DFT results

Crystal, Space group, Method, Calculated band gap [eV]
InGaAlN3, #44, GW (G0W0 from PBE), 1.92